amorphous InGaZnO4 of low density (5.53 g/cm³), Zn atom (bonded to 4 O; 3.87 Å from the defect) at an O vacancy holding one H (charge -1; as H on metal; the missing O was bonded to 2 In and 1 Ga; nearest metals In at 1.9 Å, Ga at 1.9 Å, In at 2.1 Å, Zn at 3.9 Å and Zn at 3.9 Å) by LAK on r²SCAN geometries (remark: such values missed their lab check; a learned potential made the glass; metals trap two of the electrons, and in HSE06 such forms are almost never as stable as charge +1) -> quadrupole coupling C_Q of ⁶⁷Zn 24.6 MHz